Simulation summary

a-HfO2 with an OH site density of 6.7 sites/nm², reaction MoCl5 → MoCl4* + Cl* at a full inhibitor layer of acetylacetone (enol) (bound by Hacac + OH* → C5H7O2* + H2O; 3.3 per nm²), 1.19 nm² cell, gas at 10 Pa by transition-state theory on r2SCAN+rVV10 (remark: not checked against measurements; an electron may have moved between the precursor and the surface; from a constrained structure, not a true saddle; one patch of a glass that a learned potential made; the adsorbed precursor is ionized, so this holds only at about one per cell; the top may be a constrained point on the way into the layer; the top of the way in, as none of the reaction's own was located; with estimated vibrations) -> log10 of the prefactor of the reaction from the adsorbed state in s⁻¹ (400 °C) 10.5, log10 of the rate constant of the reaction from the adsorbed state in s⁻¹ (400 °C) -4.9